DFT results

When the (10-17) rhombohedral Br6 Cs2 Ge1 Sn1 surface (space group R3) is calculated with r²SCAN+rVV10, the surface energy σ is 0.25 J/m².
When the (001) surface of In2SbTe (space group P4/mmm) is calculated with r²SCAN+rVV10, the surface energy σ is 0.43 J/m².
We ran r2SCAN meta-GGA on the (10-10) hexagonal Hf3 Si3 V2 surface (space group P63/mcm) and found that its surface energy σ is 2.14 J/m².
We ran r2SCAN meta-GGA on the (0001) rhombohedral Li1 Te2 Y1 surface (space group R-3m) and found that its surface energy σ is 0.22 J/m².